Computed values

RbTaSICl3 in P1, No. 1
functional: DFT-PBEsol
average high-frequency dielectric constant: 4.131
n_avg (long-wavelength limit, mean over directions): 2.033

Cs4H4S2TeSe in Cm
functional: DFT-PBEsol
average high-frequency dielectric constant: 3.155
n_avg (long-wavelength limit, mean over directions): 1.776

barium yttrium zinc selenide BaY2ZnSe5 in I4/mcm, No. 140, fixed BaLa2ZnSe5 cell
functional: DFT-PBEsol
remark: doubtful
average high-frequency dielectric constant: 8.520
n_avg (long-wavelength limit, mean over directions): 2.919

SnGe3O8 in Immm, No. 71
functional: GAM
average high-frequency dielectric constant: 4.230
n_avg (long-wavelength limit, mean over directions): 2.057

TlGaCl3F3 in P1
functional: DFT-r2SCAN
average high-frequency dielectric constant: 3.583
n_avg (long-wavelength limit, mean over directions): 1.893

wurtz-kesterite Li2ZnGeSe4
functional: DFT-PBEsol
average high-frequency dielectric constant: 6.105
n_avg (long-wavelength limit, mean over directions): 2.471

cesium silver osmium oxide CsAgOsO4 in I-4, No. 82, fixed CsNaOsO4 cell
functional: r²SCAN+D3(BJ)
remark: doubtful
average high-frequency dielectric constant: 3.504
n_avg (long-wavelength limit, mean over directions): 1.872

B3 BeS
functional: DFT-r2SCAN
average high-frequency dielectric constant: 4.940
n_avg (long-wavelength limit, mean over directions): 2.223
n_e − n_o: 0.000

Ca2NF in Fd-3m, No. 227
functional: DFT-PBEsol
average high-frequency dielectric constant: 4.448
n_avg (long-wavelength limit, mean over directions): 2.109
n_e − n_o: 0.000

SrLaNO in R3m, No. 160
functional: r²SCAN+D3(BJ)
average high-frequency dielectric constant: 5.422
n_avg (long-wavelength limit, mean over directions): 2.328

NaBaAgSnTe2S2 in C2, No. 5
functional: DFT-PBEsol
remark: doubtful
average high-frequency dielectric constant: 7.632
n_avg (long-wavelength limit, mean over directions): 2.763

Rh2O3(II)-type Al2O3
functional: DFT-PBEsol
average high-frequency dielectric constant: 3.439
n_avg (long-wavelength limit, mean over directions): 1.854
measured: Al2O3 (phase not stated): electronic permittivity 3.1 (from n squared); Al2O3 (sapphire, R-3c): refractive index 1.7 (approximate)

Hg2SiTe4 in I-42m, No. 121
functional: HLE16
remark: doubtful
average high-frequency dielectric constant: 8.480
n_avg (long-wavelength limit, mean over directions): 2.912

LaPtSbO6 in P312, No. 149
functional: r²SCAN+D3(BJ)-ATM
average high-frequency dielectric constant: 4.527
n_avg (long-wavelength limit, mean over directions): 2.128
n_e − n_o: -0.212

Ga2GeTe in I-42d, No. 122
functional: DFT-r2SCAN
remark: doubtful
average high-frequency dielectric constant: 13.82
n_avg (long-wavelength limit, mean over directions): 3.718

cesium magnesium beryllium chloride CsMgBeCl5 in P1, No. 1
functional: DFT-r2SCAN
average high-frequency dielectric constant: 2.456
n_avg (long-wavelength limit, mean over directions): 1.567

Ag2BiGaS4 in I-4, on the lattice of Ag2BiGaSe4
functional: r²SCAN+D3(BJ)
average high-frequency dielectric constant: 6.731
n_avg (long-wavelength limit, mean over directions): 2.595
n_e − n_o: 0.085

potassium lanthanum yttrium telluride K2LaYTe4 in P2/m, No. 10
functional: r²SCAN+D3(BJ)-ATM
average high-frequency dielectric constant: 5.770
n_avg (long-wavelength limit, mean over directions): 2.402

PbMgSSe in R3m
functional: DFT-PBEsol
remark: doubtful
average high-frequency dielectric constant: 10.13
κ_l,avg (300 K): 1.746 W m-1 K-1
in-plane (⊥ c) lattice thermal conductivity at 300 K: 1.692 W m-1 K-1
phonon thermal conductivity along the c-axis at 300 K: 1.853 W m-1 K-1
κ_l,avg (300 K, no isotope scattering): 1.754 W m-1 K-1
n_avg (long-wavelength limit, mean over directions): 3.183

potassium rubidium yttrium iodide KRb2YI6 in R-3, No. 148
functional: PBEsol+D3(BJ)-ATM
remark: doubtful: it relaxed to a cell whose proportions differ from the given one's by over 8%
average high-frequency dielectric constant: 3.534
n_avg (long-wavelength limit, mean over directions): 1.880
n_e − n_o: 0.028

barium strontium bismuth bromide BaSrBiBr in R-3m, No. 166
functional: DFT-PBEsol
average high-frequency dielectric constant: 6.275
n_avg (long-wavelength limit, mean over directions): 2.505
n_e − n_o: -0.160

Rb2ThBr2I4 in C2/m, No. 12, fixed Cs2ThBr2I4 cell
functional: DFT-PBEsol
average high-frequency dielectric constant: 3.561
n_avg (long-wavelength limit, mean over directions): 1.887

Ac4SeS3Br4 in I-42m, No. 121
functional: DFT-r2SCAN
average high-frequency dielectric constant: 4.490
n_avg (long-wavelength limit, mean over directions): 2.119
n_e − n_o: -0.096

LaSeO3Cl in P21/m
functional: r²SCAN+D3(BJ)-ATM
average high-frequency dielectric constant: 2.890
n_avg (long-wavelength limit, mean over directions): 1.700